Calculated properties

PBEsol run on CdMg4S2Se3 (I-4m2) finished: formation energy = -1.15 eV per atom
HSE06 run on Zn3Sn3S4Se2 (C2/m) finished: N(E) within ~0.4 eV of EF = 0.057 states/eV per atom
PBEsol run on ZnLuAlSe4 (I-4), at 4 GPa finished: median of the energy distribution of optical transitions = 4.551 eV
PBEsol run on FeCr2Te4 (C2/m) finished: cell volume per atom = 20.9 Å3/atom
HISS run on MnCoSn (I4mm) (remark: doubtful) finished: lowest optical-branch frequency at the BZ center (negative for an imaginary mode) = 113.7 cm^-1
GW (G₀W₀@r2SCAN) run on C30H18 (P21/c), at 6 GPa finished: calculated band gap Eg = 3.31 eV
MS-B86bl run on NaBaAs (P-62m) finished: harmonic mean of the directional hole effective masses = 0.332 mₑ
SevenNet-0 (machine-learned potential) run on Cs2InF5 (P4/mmm), (001) biaxial strain, ε∥ = +1.5%, ε⊥ = 0 finished: strain energy per atom = 1.055 meV per atom, half-trace of the in-plane stress tensor (compression negative) = 0.440 GPa